Simulation summary

| crystal | space group | functional | result |
|---|---|---|---|
| Sc4C2SbS | P-6m2 | r2SCAN meta-GGA | mean atomic volume 17 Å³ per atom |
| La3NiSiS7 | P1 | r2SCAN meta-GGA | NN Si–S separation 2.10 Å; NN Ni–S separation 2.23 Å; NN La–S separation 2.85 Å |